Simulation summary

IrNiLaAs₂ (space group P4/nmm, tetragonal) / HSE / calculated band gap Eg 0.00 eV
C12H11N3O (space group P21) / HSE / calculated band gap Eg 2.86 eV
Ga₆InAg (space group Pmm2, orthorhombic) / r²SCAN / calculated band gap Eg 0.00 eV
Mn₂Ti₃SbP₆O₂₄ (space group R3, rhombohedral) / HSE / calculated band gap Eg 1.91 eV
ScCoKCl₆ (space group C2, monoclinic) / HSE / calculated band gap Eg 4.49 eV
Pd5Cu5Ag2 (space group P-1) / r²SCAN / calculated band gap Eg 0.00 eV
Pu₂TlF₈ (space group C2/m, monoclinic) / r²SCAN+U / calculated band gap Eg 0.00 eV
ZrB₁₂H₁₂ (space group C2/c, monoclinic) / HSE / calculated band gap Eg 1.28 eV
Gd₂P₃N₇ (space group P-42₁m, tetragonal) / HSE / calculated band gap Eg 4.44 eV
Ni₂Ca₂Ge (space group Fdd2, orthorhombic) / HSE / calculated band gap Eg 0.00 eV
Ba₂LuB₂O₆Cl (space group P2₁/m, monoclinic) / HSE / calculated band gap Eg 5.83 eV
Ti2TaZn (space group P4/mmm) / r²SCAN / calculated band gap Eg 0.00 eV
ZnTlKF₆ (space group P-31c, trigonal) / HSE / calculated band gap Eg 5.14 eV
FeCa₂O₃Br (space group P4/nmm, tetragonal) / r²SCAN+U+rVV10 / calculated band gap Eg 2.83 eV
C₁₁H₁₂O₅ (space group P1, triclinic) / HSE / calculated band gap Eg 4.59 eV
HoNa₃Br₆ (space group R3, rhombohedral) / HSE (remark: 4f levels left out) / calculated band gap Eg 5.80 eV
ScCoRuSi2 (space group I-4m2) / HSE / calculated band gap Eg 0.00 eV
Y2Fe4RhB4 (space group Fmmm) / r²SCAN / calculated band gap Eg 0.00 eV
alpha-AlLiH₄ / HSE / calculated band gap Eg 5.73 eV
Pr(ClO₃)₃·2H₂O (space group P2₁2₁2₁, orthorhombic) / HSE (remark: 4f levels left out) / calculated band gap Eg 6.97 eV
CoAsTe (space group Pbca, orthorhombic) / r²SCAN / calculated band gap Eg 0.22 eV
C₉H₈N₂S₅ (space group P-1, triclinic) / HSE / calculated band gap Eg 2.82 eV
Pd8Au2P (space group Immm) / r²SCAN / calculated band gap Eg 0.00 eV
Na2Sr5Cl12 (space group C2/m) / HSE / calculated band gap Eg 6.08 eV